Calculated properties

1. InN (F-43m), rhenium-for-indium substitution, 1 of 16 replaced: DFT-r2SCAN (remark: doubtful) ΔE_sub 2.10 eV
2. Ca2MgZn4Ge3 (P-4m2), silver-for-magnesium substitution, 1 of 4 replaced: BEEF-vdW (remark: doubtful: it includes the strain energy of another functional's geometry) ΔE_sub 0.23 eV
3. Ir2Si (Pnma), cobalt-for-iridium substitution (site 1 of 2), 1 of 16 replaced: MS0 (remark: doubtful: it includes the strain energy of another functional's geometry) ΔE_sub -0.04 eV
4. SrAu4Sn (F-43m), lanthanum-for-strontium substitution, 1 of 4 replaced: DFT-PBEsol (remark: doubtful) ΔE_sub -0.59 eV
5. MgIn2SnAs4 (I-42m), calcium-for-magnesium substitution, 1 of 4 replaced: r2SCAN+SOC (remark: doubtful: it includes the strain energy of another functional's geometry) ΔE_sub -0.33 eV
6. Pd3Bi2MnO8 (P-1), Sb substituting for Bi, 1 in 4: DFT-r2SCAN ΔE_sub 0.24 eV
7. CaZrMn4Si4 (P4/mmm), scandium-for-zirconium substitution, 1 of 4 replaced: PET-OMat-S (machine-learned potential) ΔE_sub 0.10 eV
8. Mg3Y3CuSi2 (P-62m), hafnium-for-yttrium substitution, 1 of 9 replaced: r2SCAN+SOC (remark: doubtful: it includes the strain energy of another functional's geometry) ΔE_sub 1.12 eV
9. antiperovskite Rb3AuO (Pm-3m), Se substituting for O, 1 in 7: OFR2 (remark: doubtful: it includes the strain energy of another functional's geometry) ΔE_sub 0.31 eV
10. Sr3SiCl2 (C2/m), tellurium-for-chlorine substitution, 1 of 10 replaced: WC (remark: doubtful: it includes the strain energy of another functional's geometry) ΔE_sub 0.93 eV
11. wurtzite-stannite Cu2HgGeS4 (Pmn21), tin-for-germanium substitution, 1 of 4 replaced: DFT-r2SCAN ΔE_sub 0.03 eV
12. La2Te5 (P21/m), phosphorus-for-tellurium substitution (site 5 of 5), 1 of 20 replaced: MACE-MPA-0 (machine-learned potential) (remark: doubtful: it includes the strain energy of another functional's geometry) ΔE_sub 0.92 eV
13. Fe3Co3Ni (P1), gallium-for-cobalt substitution (next to 4 Co, 6 Fe and 4 Ni), 1 of 12 replaced: AM05 (remark: doubtful: it includes the strain energy of another functional's geometry) ΔE_sub -0.73 eV
14. W2Rh9Ga (P4/mmm), indium-for-gallium substitution, 1 of 4 replaced: DFT-PBEsol ΔE_sub 0.59 eV
15. SrLa4 (I4/mmm), tantalum-for-strontium substitution, 1 of 5 replaced: rMS-RPBEl (remark: doubtful: it includes the strain energy of another functional's geometry) ΔE_sub 2.51 eV
16. kesterite Cu2ZnGeS4 (I-4), sodium-for-copper substitution (site 1 of 2), 1 of 10 replaced: DFT-r2SCAN ΔE_sub -0.98 eV
17. Zr3TiWSi3 (P-6c2), scandium-for-zirconium substitution, 1 of 12 replaced: r2SCAN-L (remark: doubtful: it includes the strain energy of another functional's geometry) ΔE_sub -0.03 eV
18. Mg2ScBiO6 (R3), tin-for-bismuth substitution, 1 of 4 replaced: DFT-r2SCAN ΔE_sub -0.62 eV
19. stannite Cu2ZnGeSe4 (I-42m), Na substituting for Cu, 1 in 8: DFT-PBEsol ΔE_sub -0.74 eV
20. RuIn2 (P4/mmm), Mg substituting for In, 1 in 16: PET-MAD-S 1.6 (machine-learned potential) ΔE_sub 0.20 eV
21. HfMoGe (P31m), W substituting for Hf, 1 in 9: r2SCAN+SOC (remark: doubtful: it includes the strain energy of another functional's geometry) ΔE_sub 1.77 eV
22. La3YPt8 (Cm), calcium-for-lanthanum substitution (next to 4 La and 12 Pt), 1 of 9 replaced: DFT-r2SCAN ΔE_sub 0.23 eV
23. Co3NiSi8 (P4/mmm), aluminum-for-cobalt substitution (site 1 of 2), 1 of 12 replaced: r2SCAN+rVV10 ΔE_sub 2.92 eV
24. Ba2BiTaO6 (R-3), Zr substituting for Bi, 1 in 4: MACE-MPA-0 (machine-learned potential) ΔE_sub -5.40 eV
25. Y3Pd2 (R-3), hafnium-for-yttrium substitution (10-fold site), 1 of 18 replaced: DFT-r2SCAN ΔE_sub 0.75 eV
26. Nb5Se4 (I4/m), bromine-for-selenium substitution, 1 of 12 replaced: DFT (LDA) (remark: doubtful: it includes the strain energy of another functional's geometry) ΔE_sub 1.21 eV
27. In3Ga3As4Sb2 (Pmm2), tin-for-antimony substitution (next to 4 In), 1 of 4 replaced: DFT (LDA) (remark: doubtful: it includes the strain energy of another functional's geometry) ΔE_sub 0.41 eV
28. NbW2MoTe8 (Pmm2), iodine-for-tellurium substitution (next to 1 Nb and 2 W), 1 of 16 replaced: r2SCAN-L (remark: doubtful: it includes the strain energy of another functional's geometry) ΔE_sub -0.02 eV
29. MoN (P63/mmc), strontium-for-molybdenum substitution (site 1 of 2), 1 of 16 replaced: PET-MAD-S 1.6 (machine-learned potential) ΔE_sub 1.46 eV
30. α-FeMoO4 (C2/m), Bi substituting for Fe (site 1 of 2), 1 in 4: DFT (LDA) (remark: doubtful: it includes the strain energy of another functional's geometry) ΔE_sub 2.07 eV
31. Ni2AuIn (P4/mmm), Ag substituting for Au, 1 in 8: DFT (LDA) (remark: doubtful: it includes the strain energy of another functional's geometry) ΔE_sub 0.45 eV
32. LiLa2AuO2Se2 (P-4m2), Cd substituting for Li, 1 in 4: WC (remark: doubtful: it includes the strain energy of another functional's geometry) ΔE_sub 2.60 eV